Calculated properties

Cl substituting for Si at the Σ9 (221)[1-10] symmetric tilt grain boundary in fluorite CoSi2, replacing Si at the most compressed boundary site, coverage of one solute atom per 1.27 nm² | r2SCAN (remark: not checked against measurements) | segregation energy E$_{seg}$ (zero: solute substituting in bulk CoSi$_2$, negative: bound): -0.15 eV